Ge3N4 (space group P63/m) (β-Si3N4-type structure, in tension along [10-10], other stresses relaxed) was studied in r2SCAN, where its interatomic distance of the most elongated Ge-N neighbor pair at 12.5% strain in tension equals 1.966 Å, its interatomic distance of the most elongated Ge-N neighbor pair at 15% strain in tension equals 1.999 Å, its interatomic distance of the most elongated Ge-N neighbor pair at 17.5% strain in tension equals 2.041 Å, its interatomic distance of the most elongated Ge-N neighbor pair at 20% strain in tension equals 2.092 Å and its interatomic distance of the most elongated Ge-N neighbor pair at 22.5% strain in tension equals 2.174 Å.